{"formula": "BeAl2C2", "sg": "P-3m1", "xc": "HSE06 with spin-orbit coupling", "excess of the least direct gap over the band gap by HSE06 with spin-orbit coupling [eV]": 0.99, "narrowing of HSE06's band gap by spin-orbit coupling [eV]": 0.00}
{"formula": "NaCaSbTe3", "sg": "Imm2", "xc": "HSE06 with spin-orbit coupling", "excess of the least direct gap over the band gap by HSE06 with spin-orbit coupling [eV]": 0.03, "narrowing of HSE06's band gap by spin-orbit coupling [eV]": 0.08}
{"formula": "chalcopyrite AgAlTe2", "xc": "HSE06 with spin-orbit coupling", "excess of the least direct gap over the band gap by HSE06 with spin-orbit coupling [eV]": 0.00, "narrowing of HSE06's band gap by spin-orbit coupling [eV]": 0.20}
{"formula": "Au3NbTe4", "sg": "P-43m", "xc": "HSE06 with spin-orbit coupling", "excess of the least direct gap over the band gap by HSE06 with spin-orbit coupling [eV]": 0.29, "narrowing of HSE06's band gap by spin-orbit coupling [eV]": 0.11}